Calculated properties

compound; case; functional; Ge 4p share of the orbital emptied by vertical ionization [%]; C 2p share of the orbital emptied by vertical ionization [%]; Ge 4s share of the orbital emptied by vertical ionization [%]; Cl 3p share of the orbital emptied by vertical ionization [%]; root-mean-square radius of the orbital emptied by vertical ionization [Å]
gaseous GeMeCl; name: chloro(methyl)germanium; ωB97M-V//ωB97X-D3(BJ); 33; 22; 20; 17; 1.9